crystal & space group & theory & result & experimental value \\
\hline
MoTcF7 & Cmmm & r2SCAN+U & density 4.25 g/cm³; energy above competing phases 45 meV/atom & - \\
CaMgIr4B4 & F222 & DFT-r2SCAN & density 10.21 g/cm³; energy above competing phases 6 meV/atom; cohesive energy 6.33 eV/atom; states at Fermi level 0.13 per eV per atom & - \\
Mn1 Rb2 S4 & I41/amd & DFT-r2SCAN & density 2.68 g/cm³; energy above competing phases 152 meV/atom; cohesive energy 3.24 eV/atom & - \\
Eu1 La1 N4 Zr2 & R-3m & DFT-r2SCAN & density 7.70 g/cm³; energy above competing phases 3 meV/atom; cohesive energy 6.32 eV/atom; states at Fermi level 0.45 per eV per atom & - \\
ordered Zr0.5Ti0.5O2 & P6422 & DFT-PBE & density 2.47 g/cm³; cohesive energy 7.09 eV/atom & Zr0.5Ti0.5O2 (orthorhombic, Pbcn): density 5.15 g/cm³ (theoretical density from unit cell) \\
CaScNi4 & F-43m & DFT-r2SCAN & density 6.26 g/cm³; energy above competing phases 41 meV/atom; cohesive energy 4.38 eV/atom; states at Fermi level 1.01 per eV per atom & - \\
Li1 Mn3 O4 & P-4m2 & DFT-r2SCAN & density 5.04 g/cm³; cohesive energy 4.84 eV/atom; states at Fermi level 0.19 per eV per atom & - \\
Pb2Mn7O9 & Amm2 & r2SCAN+U & density 5.71 g/cm³; energy above competing phases 30 meV/atom & - \\
Ta3IrB3 & Cmcm & DFT-PBE & density 15.30 g/cm³; energy above competing phases 42 meV/atom; cohesive energy 7.95 eV/atom; states at Fermi level 0.25 per eV per atom & - \\
O1 Te2 Ti2 & I4/mmm & r2SCAN+D4 & density 5.37 g/cm³; states at Fermi level 0.36 per eV per atom & - \\
Cl1 K1 O3 & Pnma & DFT-r2SCAN & density 2.39 g/cm³; energy above competing phases 105 meV/atom; cohesive energy 2.94 eV/atom & Cl1 K1 O3 (monoclinic, P21/m): density 2.32 g/cm³ (specific gravity) \\
B2 Ge1 Mg2 Rh5 & P4/mbm & DFT-PBE & density 8.43 g/cm³; energy above competing phases -106 meV/atom; cohesive energy 5.42 eV/atom; states at Fermi level 0.22 per eV per atom & - \\